1. a-In–Ga–Zn–O with cation ratio In:Ga:Zn = 5:1:6, In atom (bonded to 4 O; to 5 O without the defect; 3.34 Å from the defect) at an O vacancy (charge 0; the missing O was bonded to 3 In; nearest metals In at 1.3 Å, In at 2.2 Å, In at 3.0 Å, Zn at 3.3 Å and In at 3.3 Å): HSE06 on r²SCAN geometries (remark: such values missed their lab check, which had only other elements; a learned potential made the glass; includes a lasting rearrangement of the glass) ¹¹⁵In NMR quadrupolar coupling parameter C_Q 236 MHz
2. amorphous In-Ga-Zn oxide (In:Ga:Zn = 2:2:1), O atom (of a hydroxyl; neighbours Zn at 1.99 Å (which has 4 O), In at 2.15 Å (6 O); H at 0.986 Å; 0.99 Å from the defect) at interstitial H (charge +1; as a hydroxyl; nearest metals Zn at 2.3 Å, Zn at 2.5 Å, In at 2.7 Å, Ga at 2.9 Å and Ga at 3.0 Å): LAK on r²SCAN geometries (remark: such values missed their lab check; a learned potential made the glass; includes a lasting rearrangement of the glass) C_Q (e²qQ/h) of ¹⁷O -5.35 MHz, η_Q 0.32
3. atomic Rh adsorbed on Rh(111) precovered with 9.9 AlF per nm², supercell area of 1.01 nm²: RPBE//rev-vdW-DF2 (remark: the same calculation in rev-vdW-DF2 missed its lab check on clean surfaces) formation energy, Rh(s) reference -0.30 eV, adsorption energy difference from the bare surface (positive if weaker) -1.66 eV
4. SiH2(NHtBu)2 adsorbed on Si(100)-(2×1), with one Cl on each dimer atom, coverage 0.42 per nm², intact: ωB97M-V//r²SCAN+rVV10 (remark: not checked against measurements) adsorption energy E_ads (negative = exothermic) -0.56 eV
5. gaseous Ru(allyl)I(CO)⁺, doublet, cation of: (allyl)(carbonyl)iodoruthenium: ωB97X-D3(BJ) Ru Hirshfeld charge 0.53 e, net Hirshfeld charge on the allyl ligand 0.30 e, I Hirshfeld charge 0.08 e, q_Hirshfeld(CO) 0.09 e, Hirshfeld spin population on the Ru atom 0.71, Hirshfeld spin population on the allyl ligand 0.02
6. amorphous In-Zn oxide (In:Zn = 1:2), Zn atom (bonded to 4 O; 3.63 Å from the defect) at an O vacancy holding one H (charge -1; as H on metal; the missing O was bonded to 2 In and 2 Zn; nearest metals Zn at 1.9 Å, Zn at 2.0 Å, In at 2.2 Å, In at 2.4 Å and Zn at 3.3 Å): LAK on r²SCAN geometries (remark: such values missed their lab check; a learned potential made the glass; it may ionize in a larger cell; metals trap two of the electrons, and in HSE06 such forms are almost never as stable as charge +1) ⁶⁷Zn C_Q 22.0 MHz
7. ordinary-density a-SiO₂ constructed with a bond-switching algorithm, one CO molecule, single-cell bottleneck in a ring containing 7 silicon and 7 oxygen atoms, center-to-nearest-atom distance 2.18 Å in the pristine glass, closest approach 2.46 Å between C and O, evaluated at the transition state: r²SCAN+rVV10 (remark: the glass is a bond-switching model) highest harmonic frequency from the guest-only partial Hessian 2150 cm^-1, 2nd highest harmonic eigenfrequency of the guest with the glass immobilised 350 cm^-1, guest harm. vib. freq. (3rd highest, glass fixed) 270 cm^-1, 4th highest harmonic frequency of the guest (host atoms fixed) 210 cm^-1, 5th highest harmonic frequency of the guest (host atoms fixed) 130 cm^-1
8. ordered Hf₀.₅Zr₀.₅O₂ (space group Pc, no. 7), O monovacancy, polar orthorhombic phase, Hf and Zr in alternate (001) planes, charge +1, spin 1/2, on the O site with 1 Hf and 2 Zr at a mean 2.11 Å, about C1 symmetry, nucleus: Zr with 6 O at 2.01 to 2.25 Å, 3.94 Å from the atom with the most spin: DD-PBE0 on HSE06 geometries (remark: the isotropic part lacks core polarization) axial hyperfine parameter b of ⁹¹Zr (defined by A∥ = a + 2b) -8.47 MHz
9. Ga-Zn-O in the amorphous phase (Ga:Zn at. ratio 5:1), O atom (neighbours Ga at 1.89 Å (which has 3 O), Ga at 1.95 Å (4 O), Ga at 1.97 Å (6 O), Zn at 2.04 Å (4 O); 2.46 Å from the defect) at an O vacancy (charge +1; the missing O was bonded to 3 Ga and 1 Zn; nearest metals Ga at 1.7 Å, Ga at 2.1 Å, Ga at 2.1 Å, Zn at 2.7 Å and Ga at 3.5 Å): HSE06 on r²SCAN geometries (remark: a learned potential made the glass; this form is never the stable one in HSE06) s-projected atomic spin population (PAW sphere) 0.006 electrons, p-orbital spin population in the atom's PAW sphere 0.049 electrons
10. bare α-Al2O3(0001), Mo atom (in F4Mo; bonded to 4 F, and to 3 O of the surface) of reacted MoF6 (split into F4Mo (on Al and O) and 2 × F (on Al)), coverage 0.73 per nm²: PBEsol ΔSCF on r²SCAN+rVV10 geometries (remark: its lab check passed, but had no case like this; its calibration, in a metal, may not carry over; other products may be lower; less sure, as electrons probably drifted into a level that the hole pulls down; functionals disagree widely; less sure for a transition metal in a compound) Mo 3d5/2 binding energy (referenced to the vacuum level of the adsorbate-free surface, calibrated to one measured line) 238.60 eV
11. 4H-silicon carbide (space group P6₃mc, no. 186), silicon vacancies, 4H, Si(h) site, q = +2: r2SCAN (remark: a lower structure may have been missed; this charge state may not be the stable one) d(vac–C) for the 4 C atoms closest to the vacancy 2.11 Å
12. the aqueous equilibrium [Ni(C2HO4)(H2O)5]⁺ ⇌ [Ni(C2O4)(H2O)4] + H2O + H⁺, ligand, in any protonation state: oxalate: LC-ωPBE-D3(BJ)/SMD//B3LYP-D4 with no outer waters and a literature proton hydration energy (remark: the same calculation in ωB97M-V/SMD missed its lab check; the method's mean absolute error on like measurements is 4.1 log units) −log₁₀ K_a (T = 25 °C) -1.4